Computed values

When Zr20Ge13 [P2/m] is calculated with DFT-r2SCAN, the formation energy is -0.88 eV/atom.

We ran DFT-r2SCAN on tetragonal FeRh₄Ir₄ [I4/mmm, #139] and found that its formation energy is -0.05 eV/atom.

When Sc2AgAl2 [C2/m] is calculated with DFT-r2SCAN, the formation energy is -0.38 eV/atom.

We ran DFT-r2SCAN on orthorhombic Sc₂Ni₄Al₃ [Cmce, #64] and found that its formation energy is -0.59 eV/atom.